DFT results

the reaction Rh(acac)* + O* → Rh(CH3C(O)CHC(CH2)O)* + OH* on Rh(100), acac: acetylacetonate by harmonic transition-state theory on RPBE//rev-vdW-DF2 -> common logarithm of the rate constant of the forward reaction in s⁻¹ per site, at 200 °C and unit coverages 2.5, common logarithm of the rate constant of the forward reaction in s⁻¹ per site, at 300 °C and unit coverages 4.3, common logarithm of the rate constant of the forward reaction in s⁻¹ per site, at 400 °C and unit coverages 5.6, log10 of the backward rate constant in site⁻¹ s⁻¹ at 300 °C and unit coverages 1.3